Formula & Symmetry & Case & Theory & Remark & Result & experiment \\
\hline
Al6Ge5 & R-3c & - & r2SCAN meta-GGA & - & percent change of axes for 1 percent of volume (a) 0.35; percent change of axes for 1 percent of volume (c) 0.29 & - \\
orthorhombic La$_{2}$Mg$_{4}$RhAg & Amm2, no. 38 & - & r2SCAN meta-GGA & - & highest phonon energy 33 meV & - \\
triclinic ordered SrZr$_{0.75}$Ti$_{0.25}$O$_{3}$ & P$\bar{1}$, no. 2 & - & r2SCAN meta-GGA & - & rms displacement along one axis at 0 K (Sr) 0.043 Å; rms displacement along one axis at 0 K (Zr) 0.032 Å; rms displacement along one axis at 0 K (Ti) 0.041 Å; rms displacement along one axis at 0 K (O) 0.061 Å & - \\
hexagonal BeS (beryllium monosulfide) & P6$_{3}$mc, no. 186 & conduction-band electrons & r2SCAN + SOC & - & Seebeck coefficient at 600 K (doping 1e+18 per cm³) -581 μV/K; Seebeck coefficient at 600 K (doping 1e+19 per cm³) -383 μV/K; Seebeck coefficient at 600 K (doping 1e+20 per cm³) -191 μV/K; Seebeck coefficient at 600 K (doping 1e+21 per cm³) -50 μV/K & - \\
HoGa3 & Pm-3m & - & r2SCAN meta-GGA & - & resistivity rise at 300 K 0.35 % per K; resistivity at 77 K 2.8 μΩ cm; resistivity of 8nm wire along best of three axes at 300 K 27 μΩ cm; current weighted mean free path at 300 K 7.0 nm; Drude lifetime at 300 K 6.2 fs; electronic thermal conductivity by Wiedemann Franz at 300 K 50 W/(m K) & - \\
monoclinic MgSc$_{2}$HfN$_{4}$ & P2/m, no. 10 & - & HSE06 + SOC & - & undoped Seebeck coefficient (best conducting, 600 K) -444 μV/K; undoped Seebeck coefficient (best conducting, 900 K) -327 μV/K; undoped Seebeck coefficient (second, 600 K) -455 μV/K; undoped Seebeck coefficient (second, 900 K) -331 μV/K; undoped Seebeck coefficient (third, 600 K) 608 μV/K; undoped Seebeck coefficient (third, 900 K) 477 μV/K & - \\
monoclinic Ga2S3 & Cc & - & r2SCAN meta-GGA & signs depend on the cell's orientation & piezoelectric strain coefficient (d31) 0.3 pC/N; piezoelectric strain coefficient (d32) 1.6 pC/N; piezoelectric strain coefficient (d33) -0.7 pC/N; piezoelectric strain coefficient (d35) 1.0 pC/N & - \\
AlGaSrSe4 & P4/nbm & - & r2SCAN+rVV10 & - & rms displacement at 298 K (Sr, c) 0.138 Å; rms displacement at 298 K (Sr, perpendicular to c) 0.109 Å; rms displacement at 298 K (Ga, c) 0.081 Å; rms displacement at 298 K (Ga, perpendicular to c) 0.113 Å; rms displacement at 298 K (Al, c) 0.088 Å; rms displacement at 298 K (Al, perpendicular to c) 0.106 Å & - \\
Hg2CdZnS4 & I-42m & - & r2SCAN + SOC & The undoped crystal's own electrons and holes change the coefficient by 10 μV/K or more up to 10¹⁸ per cm³ at 900 K, and the second set's often at heavier doping and lower temperature too. Those values hang on the gap, and on giving electrons and holes the same relaxation time. r2SCAN usually makes a gap too narrow. HSE06 gives these bands a gap of 1.38 eV & undoped conductivity over relaxation time (a, 600 K) 0.0034 ×10¹⁸ per Ω m s; undoped conductivity over relaxation time (a, 900 K) 0.072 ×10¹⁸ per Ω m s; undoped conductivity over relaxation time (c, 600 K) 0.0032 ×10¹⁸ per Ω m s; undoped conductivity over relaxation time (c, 900 K) 0.067 ×10¹⁸ per Ω m s & - \\
tetragonal FePt$_{2}$ & I4/mmm, no. 139 & - & DFT (PBEsol) & - & resistivity at 300 K 4.2 μΩ cm & - \\
tetragonal Ag$_{4}$SiO$_{4}$ (silver orthosilicate) & P4$_{2}$/n, no. 86 & - & HSE06 + SOC & - & undoped carriers of each sign (900 K) 1.4e+15 per cm³ & - \\
triclinic CaSn$_{2}$F$_{6}$ & P$\bar{1}$, no. 2 & conduction-band electrons & HSE06 + SOC & - & Seebeck coefficient at 300 K (doping 1e+18 per cm³) -548 μV/K; Seebeck coefficient at 300 K (doping 1e+19 per cm³) -351 μV/K; Seebeck coefficient at 300 K (doping 1e+20 per cm³) -163 μV/K; Seebeck coefficient at 300 K (doping 1e+21 per cm³) -65 μV/K & - \\
monoclinic monocalcium gallate & - & - & r2SCAN meta-GGA & - & highest polar longitudinal frequency 786 cm-1 & - \\
monoclinic Y$_{4}$N$_{2}$Se$_{2}$S & C2/m, no. 12 & at 600 K & r2SCAN meta-GGA & - & lattice thermal conductivity within one 100 nm grain (a) 2.0 W/(m K); lattice thermal conductivity within one 100 nm grain (b) 3.3 W/(m K); lattice thermal conductivity within one 100 nm grain (c) 1.9 W/(m K) & - \\
orthorhombic ZnPd$_{3}$O$_{6}$ & Cmmm, no. 65 & - & r2SCAN meta-GGA & - & electronic permittivity 13.4; ionic permittivity 5.42; refractive index 3.66; birefringence 0.470; reflectance below the gap 0.325; electronic polarisability 21.1 Å³ per formula unit & - \\
monoclinic CdZn$_{2}$Se$_{3}$ & Cc, no. 9 & conduction-band electrons & HSE06 + SOC & - & highest power factor over relaxation time (300 K) 1.4 ×10¹⁰ W/(m K² s); highest power factor over relaxation time (600 K) 3.9 ×10¹⁰ W/(m K² s); highest power factor over relaxation time (900 K) 7.0 ×10¹⁰ W/(m K² s) & - \\
monoclinic C$_{3}$H$_{5}$N$_{5}$O$_{3}$Zn & Cc, no. 9 & - & r2SCAN+rVV10 and r2SCAN & - & largest longitudinal e 0.24 C/m²; largest clamped film e31f 0.59 C/m² & - \\
trigonal IrGe$_{4}$ & P3$_{1}$21, no. 152 & - & r2SCAN meta-GGA & - & rms displacement along one axis at 298 K (Ir) 0.059 Å; rms displacement along one axis at 298 K (Ge) 0.079 Å & - \\
Zr3V3C & Fd-3m & - & r2SCAN meta-GGA & - & highest mode slope 7.3 cm-1/GPa; highest mode Gruneisen parameter 1.36; bulk modulus 103 GPa & - \\
leningradite PbCu$_{3}$V$_{2}$O$_{8}$Cl$_{2}$ & - & - & HSE06 hybrid DFT & - & electronic permittivity 4.41; refractive index 2.10; birefringence 0.131; reflectance below the gap 0.126; electronic polarisability 29.3 Å³ per formula unit & refractive index = 2.35 (leningradite, single crystal, at 589 nm, greatest principal value) \\
tetragonal Ag$_{2}$AlBS$_{4}$ & I$\bar{4}$, no. 82 & valence-band holes & HSE06 + SOC & - & Seebeck coefficient at 300 K (doping 1e+18 per cm³) 611 μV/K; Seebeck coefficient at 300 K (doping 1e+19 per cm³) 414 μV/K; Seebeck coefficient at 300 K (doping 1e+20 per cm³) 228 μV/K; Seebeck coefficient at 300 K (doping 1e+21 per cm³) 100 μV/K & - \\
Sn2O(CN2) & Pccn & holes & r2SCAN + SOC & - & Seebeck coefficient at 300 K (doping 1e+18 per cm³) 439 μV/K; Seebeck coefficient at 300 K (doping 1e+19 per cm³) 246 μV/K; Seebeck coefficient at 300 K (doping 1e+20 per cm³) 90 μV/K; Seebeck coefficient at 300 K (doping 1e+21 per cm³) 24 μV/K & - \\
hexagonal Zr$_{2}$NiP$_{2}$ & P6$_{3}$/mmc, no. 194 & - & HSE06 + SOC & - & undoped Seebeck coefficient (300 K) -7 μV/K; undoped Seebeck coefficient (600 K) -16 μV/K; undoped Seebeck coefficient (900 K) -24 μV/K & - \\
K4PbF6 & R-3c & holes & HSE06 + SOC & The holes are so heavy that they may hop rather than move in bands, which the calculation assumes & Seebeck coefficient at 300 K (doping 1e+18 per cm³) 743 μV/K; Seebeck coefficient at 300 K (doping 1e+19 per cm³) 545 μV/K; Seebeck coefficient at 300 K (doping 1e+20 per cm³) 348 μV/K; Seebeck coefficient at 300 K (doping 1e+21 per cm³) 163 μV/K & - \\
orthorhombic NaCaAsO$_{4}$ & Pnma, no. 62 & - & r2SCAN meta-GGA & - & electron Frohlich coupling 2.32; electron polaron binding 144 meV; electron polaron mass 0.78 m_e; mean longitudinal polar phonon 60 meV & - \\
Sr2ScGaO5 & Ima2 & - & r2SCAN meta-GGA & - & largest longitudinal e 0.63 C/m²; largest longitudinal d 4.8 pC/N; largest shear d 8.7 pC/N; size of hydrostatic d 3.2 pC/N; largest longitudinal g 36.4 mV m/N; largest thickness coupling k2 1.7 % & - \\
trigonal Ca$_{3}$Al$_{3}$SbSi$_{2}$O$_{14}$ & P321, no. 150 & at 600 K & r2SCAN meta-GGA & - & lattice thermal conductivity within one 100 nm grain (a) 1.5 W/(m K); lattice thermal conductivity within one 100 nm grain (b) 1.5 W/(m K); lattice thermal conductivity within one 100 nm grain (c) 1.6 W/(m K) & - \\
kesterite Ag2ZnGeS4 & - & p-type transport & HSE06 + SOC & - & Seebeck coefficient at 300 K (doping 1e+18 per cm³) 575 μV/K; Seebeck coefficient at 300 K (doping 1e+19 per cm³) 382 μV/K; Seebeck coefficient at 300 K (doping 1e+20 per cm³) 217 μV/K; Seebeck coefficient at 300 K (doping 1e+21 per cm³) 100 μV/K & - \\
orthorhombic YPtGe$_{2}$ & Immm, no. 71 & - & HSE06 + SOC & - & undoped carriers of each sign (300 K) 3.1e+21 per cm³; undoped carriers of each sign (600 K) 3.2e+21 per cm³; undoped carriers of each sign (900 K) 3.2e+21 per cm³ & - \\
GeSiS4 & I-4 & - & r2SCAN meta-GGA & signs depend on the cell's orientation & ions' part of the Pockels coefficient (r63) -0.78 pm/V; ions' part of the Pockels coefficient (r41) -0.79 pm/V; ions' part of the Pockels coefficient (r13) 0.12 pm/V; ions' part of the Pockels coefficient (r51) -0.34 pm/V & - \\
monoclinic Ca$_{4}$Hf$_{4}$O$_{11}$ & Pm, no. 6 & conduction-band electrons & HSE06 + SOC & - & Seebeck coefficient at 300 K (doping 1e+18 per cm³) -500 μV/K; Seebeck coefficient at 300 K (doping 1e+19 per cm³) -305 μV/K; Seebeck coefficient at 300 K (doping 1e+20 per cm³) -130 μV/K; Seebeck coefficient at 300 K (doping 1e+21 per cm³) -38 μV/K & - \\
cubic PdIn$_{6}$Ga$_{2}$O$_{8}$ & Fm$\bar{3}$m, no. 225 & at 600 K & r2SCAN meta-GGA & - & cubic forces at classical thermal displacements percent of harmonic 23; four phonon percent of heat carrying phonons scattering 12; tunnelling percent of conductivity 9 & - \\